First-principles data

SrAl2ZrO6 (space group R32), on the lattice of BaAl2ZrO6 | LDA | calculated Eg: 3.5 eV
AuSn2 (space group Fm-3m) | r2SCAN | N(E) within ~0.2 eV of EF: 0.522 states/eV per atom
InS (indium monosulfide) (space group C2/m) | WC | harmonic mean of the directional hole effective masses: 0.289 m_0
InGa2P3 (space group P63mc) | PBEsol | bulk modulus K: 76 GPa